First-principles data

Q: What does r2SCAN meta-GGA give for AgInMgY [F4̄3m]?
A: The electrons per atom (filled shells, Y 4d) is 2.5, the band centre from the Fermi level (filled shells, Y 4d) is -2.23 eV, the electrons per atom (filled shells, Ag 4d) is 9.8, the band centre from the Fermi level (filled shells, Ag 4d) is -5.22 eV, the electrons per atom (filled shells, In 5s) is 1.3 and the band centre from the Fermi level (filled shells, In 5s) is -6.04 eV.

Task: estimate the r²SCAN+U result for BaLuCuFeO5 [P4mm].
Answer: electrons per atom (filled shells, Ba 5p) 5.9, band centre from the valence band top (filled shells, Ba 5p) -11.42 eV, electrons per atom (filled shells, Lu 5d) 1.2, band centre from the valence band top (filled shells, Lu 5d) -3.65 eV, electrons per atom (filled shells, Lu 4f) 14 and band centre from the valence band top (filled shells, Lu 4f) -2.78 eV

Q: What does r²SCAN+rVV10 give for NaCSO₃Cl₃·H₂O [P2₁/c]?
A: The electrons per atom (filled shells, H 1s) is 0.4, the band centre from the valence band top (filled shells, H 1s) is -6.13 eV, the electrons per atom (filled shells, C 2p) is 2.2, the band centre from the valence band top (filled shells, C 2p) is -5.36 eV, the electrons per atom (filled shells, S 3p) is 1.6 and the band centre from the valence band top (filled shells, S 3p) is -6.28 eV.

Task: estimate the r2SCAN meta-GGA result for LaPt₂Zn₉ [I4₁/amd].
Answer: electrons per atom (filled shells, Zn 3d) 10 and band centre from the Fermi level (filled shells, Zn 3d) -7.47 eV

Task: estimate the r2SCAN meta-GGA result for MgHfO₃ (magnesium hafnate) [Pnma].
Answer: electrons per atom (filled shells, Hf 5d) 1.7, band centre from the valence band top (filled shells, Hf 5d) -3.27 eV, electrons per atom (filled shells, O 2p) 5.1 and band centre from the valence band top (filled shells, O 2p) -2.13 eV

Q: What does r2SCAN meta-GGA give for Ga₂Rh₂Sr [P4/nmm]?
A: The electrons per atom (filled shells, Rh 4d) is 8.6, the band centre from the Fermi level (filled shells, Rh 4d) is -2.25 eV, the electrons per atom (filled shells, Ga 4s) is 1.3, the band centre from the Fermi level (filled shells, Ga 4s) is -6.66 eV, the electrons per atom (filled shells, Ga 4p) is 2.1 and the band centre from the Fermi level (filled shells, Ga 4p) is -2.84 eV.

Q: What does r²SCAN+rVV10 give for GeLa₈P₃Te₄ [R3̄m]?
A: The electrons per atom (filled shells, La 5d) is 2.0, the electrons per atom (filled shells, La 4f) is 0.2, the band centre from the Fermi level (filled shells, La 4f) is -2.18 eV, the electrons per atom (filled shells, Ge 4s) is 1.3, the band centre from the Fermi level (filled shells, Ge 4s) is -7.69 eV and the electrons per atom (filled shells, Ge 4p) is 3.0.

Task: estimate the r²SCAN+U result for Ba₂GdMoO₆ [C2/m].
Answer: electrons per atom (filled shells, Ba 5p) 5.9, band centre from the valence band top (filled shells, Ba 5p) -12.35 eV, electrons per atom (filled shells, Gd 5d) 1.3, band centre from the valence band top (filled shells, Gd 5d) -3.84 eV, electrons per atom (filled shells, Gd 4f) 7.1 and band centre from the valence band top (filled shells, Gd 4f) -3.39 eV

Task: estimate the r2SCAN meta-GGA result for Ag₃Bi [P6₃/mmc].
Answer: electrons per atom (filled shells, Ag 4d) 9.9, band centre from the Fermi level (filled shells, Ag 4d) -4.88 eV, electrons per atom (filled shells, Bi 6s) 1.9, band centre from the Fermi level (filled shells, Bi 6s) -11.11 eV, electrons per atom (filled shells, Bi 6p) 3.8 and band centre from the Fermi level (filled shells, Bi 6p) -3.16 eV

Q: What does r2SCAN meta-GGA give for Mn₅Sn₇ [I4mm]?
A: The electrons per atom (filled shells, Mn 3d) is 5.7, the band centre from the Fermi level (filled shells, Mn 3d) is -3.07 eV, the electrons per atom (filled shells, Sn 5s) is 1.6, the band centre from the Fermi level (filled shells, Sn 5s) is -7.44 eV, the electrons per atom (filled shells, Sn 5p) is 2.8 and the band centre from the Fermi level (filled shells, Sn 5p) is -3.32 eV.

Task: estimate the r²SCAN+rVV10 result for ordered VTe₁.₅Se₀.₅ [Pm].
Answer: electrons per atom (filled shells, Se 4p) 4.5 and band centre from the Fermi level (filled shells, Se 4p) -3.38 eV

Task: estimate the r2SCAN meta-GGA result for MoPtRh₂ [Ama2].
Answer: electrons per atom (filled shells, Mo 4d) 5.1, band centre from the Fermi level (filled shells, Mo 4d) -3.46 eV, electrons per atom (filled shells, Rh 4d) 8.2, band centre from the Fermi level (filled shells, Rh 4d) -3.29 eV, electrons per atom (filled shells, Pt 5d) 8.8 and band centre from the Fermi level (filled shells, Pt 5d) -4.42 eV

Q: What does r²SCAN+U give for Co₂P₂O₇·2H₂O [P2₁/c]?
A: The electrons per atom (filled shells, Co 3d) is 7.2, the band centre from the valence band top (filled shells, Co 3d) is -2.22 eV, the electrons per atom (filled shells, H 1s) is 0.3, the band centre from the valence band top (filled shells, H 1s) is -7.50 eV, the electrons per atom (filled shells, P 3p) is 1.1 and the band centre from the valence band top (filled shells, P 3p) is -6.02 eV.

Q: What does r2SCAN meta-GGA give for O₉Sr₃Te₂ [P6₃/mmc]?
A: The electrons per atom (filled shells, Te 5s) is 0.7, the band centre from the valence band top (filled shells, Te 5s) is -9.04 eV, the electrons per atom (filled shells, Te 5p) is 1.3, the band centre from the valence band top (filled shells, Te 5p) is -4.97 eV, the electrons per atom (filled shells, O 2p) is 5.1 and the band centre from the valence band top (filled shells, O 2p) is -2.08 eV.

Task: estimate the r²SCAN+U result for NaCoF3 [Pnma].
Answer: electrons per atom (filled shells, Co 3d) 7.1, band centre from the valence band top (filled shells, Co 3d) -2.23 eV, electrons per atom (filled shells, F 2p) 5.8 and band centre from the valence band top (filled shells, F 2p) -3.96 eV

Q: What does r2SCAN meta-GGA give for AuCu₂Y₃ [P3̄m1]?
A: The electrons per atom (filled shells, Y 4d) is 2.2, the band centre from the Fermi level (filled shells, Y 4d) is -2.14 eV, the electrons per atom (filled shells, Cu 3d) is 9.7, the band centre from the Fermi level (filled shells, Cu 3d) is -3.07 eV, the electrons per atom (filled shells, Au 5d) is 9.5 and the band centre from the Fermi level (filled shells, Au 5d) is -5.25 eV.

Q: What does r2SCAN meta-GGA give for La3YO6 [R-3]?
A: The electrons per atom (filled shells, La 5d) is 1.2, the band centre from the valence band top (filled shells, La 5d) is -1.59 eV, the electrons per atom (filled shells, La 4f) is 0.2, the band centre from the valence band top (filled shells, La 4f) is -0.83 eV, the electrons per atom (filled shells, Y 4d) is 1.2 and the band centre from the valence band top (filled shells, Y 4d) is -1.63 eV.

Task: estimate the r²SCAN+U result for CuNi3O6 [Cmmm].
Answer: electrons per atom (filled shells, Cu 3d) 9.2, band centre from the Fermi level (filled shells, Cu 3d) -3.51 eV, electrons per atom (filled shells, Ni 3d) 8.1, band centre from the Fermi level (filled shells, Ni 3d) -3.59 eV, electrons per atom (filled shells, O 2p) 4.9 and band centre from the Fermi level (filled shells, O 2p) -3.86 eV

Q: What does r2SCAN meta-GGA give for GaHfN₂Ta₂ [P6₃/mmc]?
A: The electrons per atom (filled shells, Ga 4s) is 1.1, the band centre from the Fermi level (filled shells, Ga 4s) is -7.19 eV, the electrons per atom (filled shells, Ga 4p) is 2.2, the band centre from the Fermi level (filled shells, Ga 4p) is -3.95 eV, the electrons per atom (filled shells, Hf 5d) is 2.4 and the band centre from the Fermi level (filled shells, Hf 5d) is -5.62 eV.

Task: estimate the r2SCAN meta-GGA result for C₄MoTi₃ [R3̄m].
Answer: electrons per atom (filled shells, Ti 3d) 2.7, band centre from the Fermi level (filled shells, Ti 3d) -3.69 eV, electrons per atom (filled shells, Mo 4d) 4.9, electrons per atom (filled shells, C 2p) 3.3 and band centre from the Fermi level (filled shells, C 2p) -3.89 eV

Task: estimate the r2SCAN meta-GGA result for CuO₁₀P₂Ti₂ [P2₁/c].
Answer: electrons per atom (filled shells, O 2p) 5.0 and band centre from the valence band top (filled shells, O 2p) -3.57 eV

Task: estimate the r²SCAN+rVV10 result for C₁₃H₁₄N₂O₃S [P1̄].
Answer: electrons per atom (filled shells, C 2p) 2.6, band centre from the valence band top (filled shells, C 2p) -5.26 eV, electrons per atom (filled shells, H 1s) 0.6, band centre from the valence band top (filled shells, H 1s) -5.96 eV, electrons per atom (filled shells, O 2p) 4.5 and band centre from the valence band top (filled shells, O 2p) -4.59 eV

Q: What does r²SCAN+rVV10 give for Br₂Cl₂Ta [Immm]?
A: The electrons per atom (filled shells, Ta 5d) is 3.6, the electrons per atom (filled shells, Br 4p) is 5.2, the band centre from the valence band top (filled shells, Br 4p) is -3.15 eV, the electrons per atom (filled shells, Cl 3p) is 5.3 and the band centre from the valence band top (filled shells, Cl 3p) is -3.04 eV.

Q: What does r2SCAN meta-GGA give for Au₃Ba₂Ga₄Pt [P4̄m2]?
A: The electrons per atom (filled shells, Ba 5p) is 6.0, the band centre from the Fermi level (filled shells, Ba 5p) is -13.49 eV, the electrons per atom (filled shells, Pt 5d) is 9.1, the band centre from the Fermi level (filled shells, Pt 5d) is -3.12 eV, the electrons per atom (filled shells, Au 5d) is 9.6 and the band centre from the Fermi level (filled shells, Au 5d) is -4.99 eV.

Q: What does r2SCAN meta-GGA give for Ba3ZnGa2 [Cmmm]?
A: The electrons per atom (filled shells, Ga 4p) is 2.7 and the band centre from the Fermi level (filled shells, Ga 4p) is -0.96 eV.

Task: estimate the r2SCAN meta-GGA result for GaPd₁₄Sc [P4/mmm].
Answer: electrons per atom (filled shells, Ga 4p) 2.0 and band centre from the Fermi level (filled shells, Ga 4p) -3.88 eV

Q: What does r2SCAN meta-GGA give for Cs₃O₆Rh₂ [R3̄]?
A: The electrons per atom (filled shells, Cs 5p) is 5.9, the band centre from the Fermi level (filled shells, Cs 5p) is -8.15 eV, the electrons per atom (filled shells, Rh 4d) is 6.9, the band centre from the Fermi level (filled shells, Rh 4d) is -3.79 eV, the electrons per atom (filled shells, O 2p) is 4.9 and the band centre from the Fermi level (filled shells, O 2p) is -3.08 eV.

Q: What does r2SCAN meta-GGA give for CoLa₂Ni₃ [R3̄m]?
A: The electrons per atom (filled shells, Co 3d) is 7.8 and the band centre from the Fermi level (filled shells, Co 3d) is -1.85 eV.

Task: estimate the r²SCAN+rVV10 result for NaTl2PaSe4 [P2/m].
Answer: electrons per atom (filled shells, Se 4p) 4.5 and band centre from the valence band top (filled shells, Se 4p) -2.10 eV

Q: What does r2SCAN meta-GGA give for CuIn₂Pd₄Y [R3̄m]?
A: The electrons per atom (filled shells, Y 4d) is 2.0, the band centre from the Fermi level (filled shells, Y 4d) is -2.88 eV, the electrons per atom (filled shells, Pd 4d) is 9.4, the band centre from the Fermi level (filled shells, Pd 4d) is -3.18 eV, the electrons per atom (filled shells, Cu 3d) is 9.8 and the band centre from the Fermi level (filled shells, Cu 3d) is -2.35 eV.

Task: estimate the r2SCAN meta-GGA result for BaIr₂Sb₂ [P2₁/m].
Answer: electrons per atom (filled shells, Ba 5p) 6.0, band centre from the Fermi level (filled shells, Ba 5p) -13.23 eV, electrons per atom (filled shells, Ir 5d) 8.3, band centre from the Fermi level (filled shells, Ir 5d) -2.51 eV, electrons per atom (filled shells, Sb 5s) 1.6 and band centre from the Fermi level (filled shells, Sb 5s) -9.99 eV

Q: What does r2SCAN meta-GGA give for NiAs-type zirconium monotelluride?
A: The electrons per atom (filled shells, Zr 4d) is 3.3, the band centre from the Fermi level (filled shells, Zr 4d) is -2.52 eV, the electrons per atom (filled shells, Te 5s) is 1.6, the band centre from the Fermi level (filled shells, Te 5s) is -12.71 eV, the electrons per atom (filled shells, Te 5p) is 4.3 and the band centre from the Fermi level (filled shells, Te 5p) is -4.52 eV.